bare AlN(10-10), ordered monolayer of the thiol C11H25NS (R-SH → RS* + H*, R = 11-aminoundecyl, H* on a surface anion), 4.32 molecules per nm², 2 per cell by BEEF-vdW on rev-vdW-DF2 geometries (remark: not checked against measurements) → reaction energy per molecule (from the uncoated surface and the gas, negative if favourable) -3.52 eV
clean tungsten (110) surface, ordered monolayer of the carboxylic acid C12H22O2 (R-COOH → RCOO* + ½ H2, R = undec-10-enyl), grafting density 4.72 molecules/nm², 1 per simulation cell by r²SCAN+rVV10 on rev-vdW-DF2 geometries (remark: not checked against measurements; a carboxylate has bent over, and binds through its carbon too) → reaction energy per molecule (from the uncoated surface and the gas, negative if favourable) -3.20 eV
clean nickel (111) surface, ordered monolayer of the sulfonic acid C12H26O3S (R-SO3H → RSO3* + ½ H2, R = dodecyl), grafting density 4.81 molecules/nm², 1 per simulation cell by r²SCAN+rVV10 on rev-vdW-DF2 geometries (remark: not checked against measurements) → reaction energy per molecule (from the uncoated surface and the gas, negative if favourable) -2.36 eV, work function of the uncoated surface 5.02 eV
clean RuO2(110), ordered monolayer of the thiol C12H26S (R-SH → RS* + H*, R = dodecyl, H* on a surface anion), grafting density 3.4 molecules/nm², 2 per simulation cell by rev-vdW-DF2 (remark: not checked against measurements; r2SCAN+rVV10's magnetism here may be an artefact; without spin, though the layer may be magnetic) → reaction energy per molecule (from the uncoated surface and the gas, negative if favourable) -2.98 eV, reaction energy per area (from the uncoated surface and the gas, negative if favourable) -10.1 eV/nm²
bare Ir(111), ordered monolayer of the phosphonic acid C12H11O3P (R-PO(OH)2 → RPO3H* + ½ H2, R = biphenyl-4-yl), 5.24 molecules per nm², 2 per cell by r²SCAN+rVV10 on rev-vdW-DF2 geometries (remark: not checked against measurements; a thicker slab probably binds a little more strongly) → reaction energy per molecule (from the uncoated surface and the gas, negative if favourable) -2.13 eV
clean rhodium (111) surface, ordered monolayer of the thiol C12H23F3S (R-SH → RS* + ½ H2, R = 12,12,12-trifluorododecyl), grafting density 3.22 molecules/nm², 1 per simulation cell by BEEF-vdW on rev-vdW-DF2 geometries (remark: not checked against measurements) → reaction energy per molecule (from the uncoated surface and the gas, negative if favourable) -2.33 eV, work function of the uncoated surface 5.37 eV
clean aluminum (111) surface, ordered monolayer of the phosphonic acid C18H39O3P (R-PO(OH)2 → RPO3* + H2, R = octadecyl), grafting density 4.84 molecules/nm², 1 per simulation cell by r²SCAN+rVV10 on rev-vdW-DF2 geometries (remark: not checked against measurements; a thicker slab binds a little more weakly; the molecules pull a cation off the surface, and may etch it) → reaction energy per molecule (from the uncoated surface and the gas, negative if favourable) -5.41 eV
bare Au(111), ordered monolayer of the sulfonic acid C8H18O3S (R-SO3H → RSO3* + ½ H2, R = octyl), 4.58 molecules per nm², 1 per cell by optB88-vdW on rev-vdW-DF2 geometries (remark: not checked against measurements; without the herringbone reconstruction) → reaction energy per molecule (from the uncoated surface and the gas, negative if favourable) -1.12 eV
clean GaN(10-10), ordered monolayer of the amine C8H19N (R-NH2 → RNH2*, R = octyl), grafting density 4.06 molecules/nm², 2 per simulation cell by optB88-vdW on rev-vdW-DF2 geometries (remark: not checked against measurements; protons moved, so the layer isn't quite the equation's product) → reaction energy per molecule (from the uncoated surface and the gas, negative if favourable) -2.82 eV
clean TiO2 anatase (101), ordered monolayer of the sulfonic acid C10H5F17O3S (R-SO3H → RSO3* + H*, R = 1H,1H,2H,2H-perfluorodecyl, H* on a surface anion), grafting density 2.58 molecules/nm², 1 per simulation cell by r²SCAN+rVV10 on rev-vdW-DF2 geometries (remark: not checked against measurements) → reaction energy per molecule (from the uncoated surface and the gas, negative if favourable) -2.85 eV
clean tantalum (110) surface, ordered monolayer of the phosphonic acid C7H9O3P (R-PO(OH)2 → RPO3H* + ½ H2, R = benzyl), grafting density 3.72 molecules/nm², 2 per simulation cell by BEEF-vdW on rev-vdW-DF2 geometries (remark: not checked against measurements) → reaction energy per molecule (from the uncoated surface and the gas, negative if favourable) -2.96 eV, work function of the uncoated surface 5.00 eV
H–Ge(100)-2×1 (two H per dimer, one on each Ge), ordered monolayer of the alkene C13H24 (Ge-H* + R-CH=CH2 → Ge-CH2CH2R*, R = undec-10-enyl), grafting density 3.13 molecules/nm², 1 per simulation cell by optB88-vdW on rev-vdW-DF2 geometries (remark: not checked against measurements) → reaction energy per molecule (from the uncoated surface and the gas, negative if favourable) -2.60 eV
clean cobalt (0001) surface, ordered monolayer of the alkyne C8H6 (R-C≡CH → RCC* + ½ H2, R = phenyl), grafting density 3.81 molecules/nm², 2 per simulation cell by r²SCAN+rVV10 on rev-vdW-DF2 geometries (remark: not checked against measurements) → reaction energy per molecule (from the uncoated surface and the gas, negative if favourable) -2.38 eV, work function of the uncoated surface 5.11 eV
clean NiAl(110), ordered monolayer of the phosphonic acid C11H26NO3P (R-PO(OH)2 → RPO3H* + ½ H2, R = 11-aminoundecyl), grafting density 4.33 molecules/nm², 1 per simulation cell by optB88-vdW on rev-vdW-DF2 geometries (remark: not checked against measurements) → reaction energy per molecule (from the uncoated surface and the gas, negative if favourable) -3.86 eV
rutile SnO2, clean (110) surface, ordered monolayer of the carboxylic acid C7H5F9O2 (R-COOH → RCOO* + H*, R = 1H,1H,2H,2H-perfluorohexyl, H* on a surface anion), grafting density 1.86 molecules/nm², 2 per simulation cell by r²SCAN+rVV10 on rev-vdW-DF2 geometries (remark: not checked against measurements; sensitive to the slab's thickness) → reaction energy per molecule (from the uncoated surface and the gas, negative if favourable) -3.53 eV
bare θ-TaN(0001), ending in Ta, ordered monolayer of the phosphonic acid C6H7O3P (R-PO(OH)2 → RPO3H* + ½ H2, R = phenyl), 3.36 molecules per nm², 1 per cell by r²SCAN+rVV10 on rev-vdW-DF2 geometries (remark: not checked against measurements; the uncoated surface has a lower, rebuilt form; a packing that reacted further is lower, so the layer may not last) → reaction energy per molecule (from the uncoated surface and the gas, negative if favourable) -3.39 eV
bare Cu(110), ordered monolayer of the amine C18H39N (R-NH2 → RNH2*, R = octadecyl), 4.46 molecules per nm², 2 per cell by rev-vdW-DF2 (remark: not checked against measurements; a thicker slab binds a little more weakly) → reaction energy per molecule (from the uncoated surface and the gas, negative if favourable) -2.25 eV, reaction energy per area (from the uncoated surface and the gas, negative if favourable) -10.1 eV/nm²
4H-SiC(0001), with one OH on each top Si atom, ordered monolayer of the silanetriol C11H24O3Si (O-H* + R-Si(OH)3 → O-Si(OH)2R* + H2O, R = undec-10-enyl), grafting density 4.07 molecules/nm², 1 per simulation cell by optB88-vdW on rev-vdW-DF2 geometries (remark: not checked against measurements; on the hexagonally stacked one of this polytype's two terraces; the silanes aren't cross-linked) → reaction energy per molecule (from the uncoated surface and the gas, negative if favourable) -1.64 eV
bare WC(0001), ending in W, ordered monolayer of the thiol C6H6S (R-SH → RS* + ½ H2, R = phenyl), 3.42 molecules per nm², 1 per cell by BEEF-vdW on rev-vdW-DF2 geometries (remark: not checked against measurements; a ring has leant over, and binds through its carbons) → reaction energy per molecule (from the uncoated surface and the gas, negative if favourable) -1.93 eV
adsorbate-free monoclinic ZrO2(001) surface, ordered monolayer of the sulfonic acid C12H26O3S (R-SO3H → RSO3* + H*, R = dodecyl, H* on a surface anion), grafting density 2.48 molecules/nm², 2 per simulation cell by BEEF-vdW on rev-vdW-DF2 geometries (remark: not checked against measurements; the surface may rebuild to a lower form; includes a rearrangement of the surface) → reaction energy per molecule (from the uncoated surface and the gas, negative if favourable) -2.97 eV
clean platinum (111) surface, ordered monolayer of the carboxylic acid C13H26O2 (R-COOH → RCOO* + ½ H2, R = dodecyl), grafting density 5 molecules/nm², 1 per simulation cell by optB88-vdW on rev-vdW-DF2 geometries (remark: not checked against measurements) → reaction energy per molecule (from the uncoated surface and the gas, negative if favourable) -1.63 eV
unpassivated (10-10) face of wurtzite ZnO, ordered monolayer of the phosphonic acid C6H7O3P (R-PO(OH)2 → RPO3H* + H*, R = phenyl, H* on a surface anion), grafting density 3.98 molecules/nm², 2 per simulation cell by rev-vdW-DF2 (remark: not checked against measurements; protons moved, so the layer isn't quite the equation's product) → reaction energy per molecule (from the uncoated surface and the gas, negative if favourable) -3.20 eV, reaction energy per area (from the uncoated surface and the gas, negative if favourable) -12.7 eV/nm²
clean RuAl(110), ordered monolayer of the amine C12H27N (R-NH2 → RNH2*, R = dodecyl), grafting density 5.32 molecules/nm², 2 per simulation cell by optB88-vdW on rev-vdW-DF2 geometries (remark: not checked against measurements; r2SCAN+rVV10's magnetism here may be an artefact) → reaction energy per molecule (from the uncoated surface and the gas, negative if favourable) -2.24 eV
bare tetragonal SrTiO3(001), TiO2-ended, ordered monolayer of the phosphonic acid C6H7O3P (R-PO(OH)2 → RPO3H* + H*, R = phenyl, H* on a surface anion), grafting density 3.3 molecules/nm², 1 per simulation cell by rev-vdW-DF2 (remark: not checked against measurements) → reaction energy per molecule (from the uncoated surface and the gas, negative if favourable) -3.33 eV, reaction energy per area (from the uncoated surface and the gas, negative if favourable) -11.0 eV/nm²